Calculated properties

r2SCAN on HSE06 geometries gives the In_Zn-Ag_Zn associate in zincite (zinc oxide) (charge +1, spin 1/2, about C1 symmetry, nucleus: Zn with 4 O at 1.95 to 1.99 Å, 3.05 Å from the atom with the most spin) (remark: the sign means little, as η is near 1) a quadrupole coupling eQVzz/h of ⁶⁷Zn of -6.84 MHz.
DD-PBE0 on HSE06 geometries predicts that the V_In-N_O associate in IGZO (No. 10) (Ga and Zn ordered in rows, charge +1, spin 1/2, on the In site with 6 O at a mean 2.19 Å and the O site with 1 Ga and 3 In at a mean 2.15 Å, about C1 symmetry, nucleus: Zn with 4 O at 1.93 to 2.16 Å, 3.84 Å from the atom with the most spin) has a quadrupole coupling eQVzz/h of ⁶⁷Zn of 31.3 MHz and a net spin on the atom (in its Voronoi cell) of 0.003 electrons.